Computed values

Q: What does r2SCAN+rVV10 give for a C atom (in C3H9Si; bonded to 3 H and Si, and to Cu of the surface) of reacted SiMe3Cl (split into C3H9Si (on Cu and O) and Cl (on Cu)) on bare Cu₂O(111) surface (adsorbed at an areal density of 0.81/nm²) (remark: another termination may be more stable; the surface is metastable, as it has a lower form; includes a rearrangement of the slab; other products may be lower)?
A: The length of the shortest carbon–hydrogen bond is 1.09 Å, the largest bonded C–H distance is 1.11 Å, the C-Si bond distance is 1.88 Å, the C–Cu bond length to the surface is 2.31 Å and the vertical offset Δz from the highest non-H atom of the pre-adsorption surface is 1.5 Å.

Task: estimate the r2SCAN+rVV10 result for a C atom (bonded to 3 H and C; C-C 1.49 Å) of intact adsorbed acetylacetone (enol) on adsorbate-free Pt (111) facet (adsorbed at an areal density of 0.94/nm²).
Answer: length of the shortest carbon–hydrogen bond 1.09 Å, largest bonded C–H distance 1.10 Å and vertical offset Δz from the highest non-H atom of the pre-adsorption surface 3.2 Å